First-principles data

Ca2RhZn2 [Immm] by r²SCAN -> electronic density of states at the Fermi level N(E_F) 0.44 per eV per atom
Ag2HgGeSe4 [I-42m] by r2SCAN+rVV10 -> electronic density of states at the Fermi level N(E_F) 0.003 per eV per atom
ZrIr3Si2 [C2/m] by r²SCAN -> electronic density of states at the Fermi level N(E_F) 0.45 per eV per atom
Pd6PtBi2 [C2/m] by r²SCAN -> electronic density of states at the Fermi level N(E_F) 0.55 per eV per atom
SrPdSb2 [Cmcm] by r2SCAN+rVV10 -> electronic density of states at the Fermi level N(E_F) 0.36 per eV per atom
CdIn4Sb4S [R3m] by r2SCAN+rVV10 -> electronic density of states at the Fermi level N(E_F) 0.002 per eV per atom
copper monotelluride [C2/m] by r²SCAN -> electronic density of states at the Fermi level N(E_F) 0.52 per eV per atom
Co3Ru [I4/mmm] by r²SCAN -> electronic density of states at the Fermi level N(E_F) 0.74 per eV per atom
Sr6Ca2Co3Fe5O24 [P2] by r2SCAN+U -> electronic density of states at the Fermi level N(E_F) 0.094 per eV per atom
BaCu3S3 [R-3] by r²SCAN -> electronic density of states at the Fermi level N(E_F) 0.60 per eV per atom
Tm2Ni12P7 [P-6] by r²SCAN -> electronic density of states at the Fermi level N(E_F) 0.47 per eV per atom
MgPd8Te2 [C2/m] by r²SCAN -> electronic density of states at the Fermi level N(E_F) 0.39 per eV per atom
Fe5Pt6Cu [Cmmm] by r²SCAN -> electronic density of states at the Fermi level N(E_F) 0.45 per eV per atom
Mg3PdPt2 [Cmmm] by r²SCAN -> electronic density of states at the Fermi level N(E_F) 0.20 per eV per atom
MgIr2Si2 [I4/mmm] by r²SCAN -> electronic density of states at the Fermi level N(E_F) 0.26 per eV per atom
LaRhAuSn2 [P4/nmm] by r²SCAN -> electronic density of states at the Fermi level N(E_F) 0.48 per eV per atom
Pt2Ag5 [C2/m] by r²SCAN -> electronic density of states at the Fermi level N(E_F) 0.27 per eV per atom
Co2Rh9Ir [P4/mmm] by r²SCAN -> electronic density of states at the Fermi level N(E_F) 0.97 per eV per atom
Ta2Ru3Rh3 [Pmmm] by r²SCAN -> electronic density of states at the Fermi level N(E_F) 0.89 per eV per atom
Ir2Ge3 [R-3c] by r²SCAN -> electronic density of states at the Fermi level N(E_F) 0.61 per eV per atom
Sc5MgIn6 [Immm] by r²SCAN -> electronic density of states at the Fermi level N(E_F) 0.49 per eV per atom
La2Cu3InAl4 [P-4m2] by r²SCAN -> electronic density of states at the Fermi level N(E_F) 0.40 per eV per atom
Pt6Si5 [P2_1/m] by r²SCAN -> electronic density of states at the Fermi level N(E_F) 0.12 per eV per atom
Zr3Co8Cu [R3m] by r²SCAN -> electronic density of states at the Fermi level N(E_F) 0.97 per eV per atom